According to ωB97X-D3(BJ), gaseous FeI(CO)⁺ (quintet, cation of: carbonyliodoiron) has a harmonic wavenumber (mode 1 of 6 in ascending order) of 15 cm-1, a harmonic wavenumber (mode 2 of 6 in ascending order) of 209 cm-1, a harmonic wavenumber (mode 3 of 6 in ascending order) of 260 cm-1, a harmonic wavenumber (mode 4 of 6 in ascending order) of 263 cm-1, a harmonic wavenumber (mode 5 of 6 in ascending order) of 369 cm-1 and a harmonic wavenumber (mode 6 of 6 in ascending order) of 2370 cm-1.

According to ωB97X-D3(BJ), gaseous Au(N2) (name: (dinitrogen)gold) has a harmonic wavenumber (mode 1 of 3 in ascending order) of 38 cm-1, a harmonic wavenumber (mode 2 of 3 in ascending order) of 74 cm-1 and a harmonic wavenumber (mode 3 of 3 in ascending order) of 2489 cm-1.

At the PBEsol at r2SCAN's lattice level, a carbon–tungsten defect pair (CO–WIn) in bixbyite indium oxide in Ia-3, No. 206 (charge +1, C1 symmetry, local vibrational mode: the highest of 2, mainly a stretch of W-C) (remark: its lab check passed, but had no case like this) shows a harmonic wavenumber of 964 cm-1.

At the RPBE at r2SCAN's lattice level, a carbon–potassium defect pair (C_{O}–K_{i}) in α-quartz silica in P3221, No. 154 (charge 0, C1 symmetry, local vibrational mode: the highest of 2, in a phonon gap) (remark: its lab check passed, but had no case like this) shows a harmonic wavenumber of 971 cm-1.

According to rev-vdW-DF2, the band of the O-H stretch of OH bonded to two Al (one mode per cell) at the reacting site after the step O-H* + MoOCl4 → O-MoOCl3* + HCl on hydroxylated α-Al2O3(0001), with 15.3 bridging OH per nm² (1.4 nm² cell) (remark: such values missed their lab check in r2SCAN+rVV10; the product may have lower forms) has a harmonic wavenumber of 3697 cm-1.

At the HSE06 at r2SCAN's lattice level, a vacancy of In next to interstitial H in InGaZnO4 in P2/m (Ga and Zn ordered in rows, charge -2, Cs symmetry, local vibrational mode: the highest of 3, mainly a stretch of O-H) shows a harmonic wavenumber of 3681 cm-1.

According to rev-vdW-DF2, the band of the bend of CH bonded to three C (the higher in wavenumber of 2 such; 24 modes per cell) on diamond(100)-(2×1), with one H on each dimer atom (computational cell 1.0 nm² in area) has a harmonic wavenumber (intensity-weighted mean) of 1200 cm-1.

According to RPBE at r2SCAN's lattice, Ge on Si's site next to N on Si's site in diamond cubic Si in Fd-3m (charge 0, C3v symmetry, local vibrational mode: the only one, 2-fold degenerate) has a harmonic wavenumber (64-site cell, one k-point) of 620 cm-1.

At the RPBE at r2SCAN's lattice level, an oxygen–oxygen defect pair (OC–OC) in 4H-silicon carbide (4H polytype, charge 0, C1 symmetry, local vibrational mode: the highest of 2, mainly a stretch of Si-O) (remark: may lie within the host's longitudinal optical band) shows a harmonic wavenumber of 979 cm-1.

At the r²SCAN level, a silicon–hydrogen defect pair (Si_{Hf}–H_{i}) in baddeleyite-type hafnium oxide (charge +1, C1 symmetry, local vibrational mode: the 3rd highest of 6, mainly a stretch of O-Si) (remark: its lab check passed, but had no case like this) shows a harmonic wavenumber of 950 cm-1, a harmonic wavenumber (³⁰Si in place of ²⁸Si at the defect's Si) of 939 cm-1 and a harmonic wavenumber (¹⁸O in place of ¹⁶O at an O 1.62 Å from the defect's Si) of 929 cm-1.

At the rev-vdW-DF2 level, the band of the Si-H stretch of SiH bonded to two Ge and Si (one mode per cell) at the reacting site after the step SiH2Cl2(g) → SiHCl2* + H* (at the two atoms of one dimer (bare Si and bare Si)) on clean Si0.5Ge0.5(001)-2×1 (2.5 nm² cell) (remark: the product may have lower forms) shows a harmonic wavenumber of 2077 cm-1.

According to rev-vdW-DF2, the band of the rock of CH3 bonded to N (mixed with the antisymmetric N-C stretch of CH3 bonded to N; the 3rd highest in wavenumber of 4 such; 2 modes per cell) at the reacting site after the step Hf(NMe2)4 → Hf(NMe2)3* + NMe2* on clean Ru(0001) surface (computational cell 1.0 nm² in area) (remark: such values missed their lab check in r2SCAN+rVV10; the product may have lower forms) has a harmonic wavenumber (intensity-weighted mean) of 1006 cm-1.